formula & case & method & remark & result \\
\hline
CuTe/c-BN(110) & - & r²SCAN with HSE06 band edges & this method failed its lab check & electron Schottky barrier 2.73 eV; hole Schottky barrier 3.06 eV \\
Ni3Si/CdTe(001) & - & r²SCAN & - & specific interfacial energy 1.23 J/m² \\
N impurity on a mixed (Ge,Si) site at the interface between Ti5Si3(0001) and Si0.5Ge0.5(111) & sheet concentration of 1.88×10¹⁴ atoms/cm² & HSE06 & another sort of site lies lower; a lone dopant may differ; an idealized interface; the same calculation in r2SCAN failed its lab check & n-type Schottky barrier Φ_Bn 0.52 eV; hole barrier height 0.40 eV \\
PtSn2/diamond(001) & - & r²SCAN & - & specific interfacial energy 4.33 J/m² \\
hydrogen on an interstitial interface site of a NiSi(100) film on Si(111) & sheet concentration of 1.3×10¹⁴ atoms/cm² & HSE06 & the contact is strongly strained; an idealized interface; the same calculation in r2SCAN failed its lab check & impurity energy at the interface relative to the Si interior -1.44 eV; ΔE_seg (NiSi bulk → interface) -0.56 eV; dopant energy difference (NiSi interior minus Si interior) -0.88 eV \\
R-3m RbErO2(10-14) on Ia-3 Lu2O3(110) & - & r²SCAN+rVV10 with HSE06 band edges & 4f levels left out & barrier height for holes going from RbErO2 to Lu2O3 0.56 eV; barrier height for electrons going from Lu2O3 to RbErO2 -0.06 eV \\
NbAs2(20-1)/GeSb2Te4(0001) stack & - & r²SCAN+rVV10 & - & shortest film–substrate distance 2.90 Å; interface dipole barrier 0.72 eV \\
Li/β-Ga2O3(001) & - & r²SCAN with HSE06 band edges & this method failed its lab check & electron Schottky barrier -0.11 eV; hole Schottky barrier 4.29 eV \\